* Al3YN4 (Cm), Ni substitutional on Al, an ordered alloy, on the 2a site with 4 N neighbours at a mean 1.96 Å: r²SCAN Bader charge of the Ni atom (defect charge +3) 0.71 e, Bader charge of the Ni atom (defect charge 0) 1.10 e, Bader charge of the Ni atom (defect charge -1) 0.91 e, Bader charge of the Ni atom (defect charge -2) 0.44 e
* Si2ON2 (Cmc21), Ni substitutional on Si: r²SCAN Bader charge of the Ni atom (defect charge -1) 1.38 e, Bader charge of the Ni atom (defect charge -2) 1.16 e, Bader charge of the Ni atom (defect charge -3) 0.74 e
* wurtzite ZnO (P63mc), Ni at an interstitial site: r²SCAN Bader charge of the Ni atom (defect charge +2) 1.14 e, Bader charge of the Ni atom (defect charge +1) 0.63 e, Bader charge of the Ni atom (defect charge 0) 0.28 e
* sphalerite ZnTe, Ni substitutional on Zn: r2SCAN+rVV10 Bader charge of the Ni atom (defect charge 0) 0.42 e, Bader charge of the Ni atom (defect charge -1) 0.22 e, Bader charge of the Ni atom (defect charge -2) -0.07 e
* 2H-WSe2, Ni substitutional on W: r2SCAN+rVV10 Bader charge of the Ni atom (defect charge +1) 0.39 e, Bader charge of the Ni atom (defect charge -1) 0.37 e
* (110) NiF2, top Ni atom (originally bonded to 5 F) carrying 1 Cl (the surface has 1 F fewer), 1.20 nm² cell: r2SCAN+rVV10 (remark: a state may be metastable) Bader charge of the Ni atom 1.40 e, outward displacement of the Ni atom 0.01 Å, length of the Ni atom's shortest bond to the surface 1.95 Å, number of the Ni atom's remaining bonds to the surface 4
* NiCl2(10-14), top Ni atom (originally bonded to 5 Cl) carrying 1 PF3, 1.44 nm² cell: r2SCAN+rVV10 Bader charge of the Ni atom 1.03 e, total Bader charge of the ligands 0.12 e, outward displacement of the Ni atom 0.20 Å, length of the Ni atom's shortest bond to the surface 2.37 Å, number of the Ni atom's remaining bonds to the surface 5
* wurtzite AlN (P63mc), Ni at an interstitial site: r²SCAN Bader charge of the Ni atom (defect charge +2) 0.73 e, Bader charge of the Ni atom (defect charge +1) 0.17 e, Bader charge of the Ni atom (defect charge 0) -0.41 e, Bader charge of the Ni atom (defect charge -2) -1.67 e
* monoclinic Ga2O3, Ni at an interstitial site: r²SCAN Bader charge of the Ni atom (defect charge +4) 1.60 e, Bader charge of the Ni atom (defect charge +3) 1.47 e, Bader charge of the Ni atom (defect charge +2) 1.24 e, Bader charge of the Ni atom (defect charge +1) 0.65 e, Bader charge of the Ni atom (defect charge 0) 0.20 e
* zinc-blende CdS (F-43m), Ni substitutional on Cd: r²SCAN Bader charge of the Ni atom (defect charge +1) 0.91 e, Bader charge of the Ni atom (defect charge 0) 0.89 e
* B4C (Cm), Ni at an interstitial site: r²SCAN Bader charge of the Ni atom (defect charge +2) 0.57 e, Bader charge of the Ni atom (defect charge +1) 0.36 e, Bader charge of the Ni atom (defect charge 0) 0.19 e, Bader charge of the Ni atom (defect charge -2) 0.27 e